First-principles data

1. Y2Au3Si (Pmm2): DFT (PBEsol) mean density of states in a window of roughly ±0.2 eV centred on EF 0.459 states/eV per atom
2. Pt6GaSn (Fm-3m), pressurized to 9 GPa: DFT (PBEsol) mean density of states in a window of roughly ±0.2 eV centred on EF 0.468 states/eV per atom